Within binary-encounter-Bethe (BEB) theory on Hartree-Fock orbitals with an ωB97M-V threshold, gaseous Al(SiH3)3 (name: tris(silyl)aluminium) (remark: not checked against measurements) is found to have a σ_max (total electron-impact ionization) of 17.3 Å² and a peak position of the electron-impact ionization cross section of 56 eV.
Within rev-vdW-DF2 on r²SCAN+rVV10 geometries, one Mo atom on a free-standing 1H-WSe2 sheet with an isolated W vacancy (remark: the same calculation in r2SCAN+rVV10 missed its lab check) is found to have an adsorption energy at the most stable site, relative to the isolated atom (positive = bound) of 12.41 eV, a ΔETS for atom permeation, referenced to the gas-phase atom of -4.16 eV, a ΔE_min (ref. adatom on pristine sheet) of -11.58 eV and a transition-state energy for passing through the sheet, relative to an adatom on the pristine sheet of -3.33 eV.
Within r²SCAN ΔSCF on r²SCAN+rVV10 geometries, a C atom (bonded to H and 2 N, and to 2 W of the surface) of intact adsorbed 1,2,4-triazole on clean (110) surface of tungsten (adsorbed at a surface density of 0.88 × 10¹⁴ per cm²) (remark: not checked against measurements) is found to have a core-level C 1s binding-energy shift (relative to C bonded to H and 2 N in gaseous triazole, 1.32 and 1.34 Å from its heavy neighbours, after adding the adsorbate-free surface's work function) of -1.90 eV, an initial-state part of the C 1s shift (relative to C bonded to H and 2 N in gaseous triazole, 1.32 and 1.34 Å from its heavy neighbours, after adding the adsorbate-free surface's work function) of 1.53 eV and a final-state (screening) part of the C 1s shift (relative to C bonded to H and 2 N in gaseous triazole, 1.32 and 1.34 Å from its heavy neighbours, after adding the adsorbate-free surface's work function) of -3.43 eV.
Within ωB97X-D3(BJ), gaseous MoBr5⁺ (singlet, cation of: molybdenum pentabromide) (remark: a ground state's spin is unsure) is found to have a Hirshfeld partial charge on molybdenum of 0.63 e, a Hirshfeld q_min(Br) of 0.05 e and a max. Hirshfeld charge on one Br atom of 0.16 e.
The point defect N_Ga in gallium mononitride (GaN) (charge +1, spin 1/2, about C3v symmetry, nucleus: N with 3 Ga at 1.87 Å, 2.5 Å from the atom with the most spin) was studied in hybrid DFT (HSE06), where its principal component of A(¹⁴N) with the smallest absolute value equals 20.9 MHz, its ¹⁴N HFC principal value Aii (second largest in magnitude) equals 20.9 MHz, its largest-magnitude principal value of the ¹⁴N hyperfine tensor equals 51.5 MHz and its core spin-polarisation contribution to the ¹⁴N Fermi contact term equals -10.0 MHz.
the gas-phase reaction WCl5 + Si(OCH3)(OSiH3)3 → W(CH3O)Cl4 + SiCl(OSiH3)3 (second reactant: a molecular model of a methoxy group; surface modeled: silica) was studied in transition-state theory with Eckart tunneling on ωB97M-V//ωB97X-D3(BJ) (remark: not checked against measurements; strong spin-orbit coupling is left out), where its common logarithm of the high-pressure limiting rate coefficient in cm³ molecule⁻¹ s⁻¹ at 100 °C equals -20.7, its common logarithm of the high-pressure limiting rate coefficient in cm³ molecule⁻¹ s⁻¹ at 200 °C equals -20.0, its common logarithm of the high-pressure limiting rate coefficient in cm³ molecule⁻¹ s⁻¹ at 300 °C equals -19.5 and its common logarithm of the high-pressure limiting rate coefficient in cm³ molecule⁻¹ s⁻¹ at 400 °C equals -19.1.
a t-ZrO2 (101) slab in vacuum (P42/nmc, 5 cation layers) (Miller indices referred to a 3.6 × 3.6 × 5.2 Å cell, 4 H2O adsorbed per 45 Å² surface cell on each side) was studied in r²SCAN on r²SCAN+rVV10 geometries (remark: not checked against measurements), where its energy with respect to the bulk monoclinic (P21/c) phase and isolated H2O at 0 K equals -11.8 meV per cation and its E_rel of the parent crystal (reference: bulk monoclinic P21/c) equals 79.8 meV per cation.
The point defect B_i in 4H-carborundum (spin state with total moment 0 μB for defect charge +3 and 1 μB for defect charge +2, metastable form of the defect at charge +2) was studied in hybrid DFT (HSE06) (remark: from an extrapolated curve; such values missed their lab check), where its lattice relaxation energy in charge state +2, starting from the relaxed structure of charge state +3 equals 1.37 eV.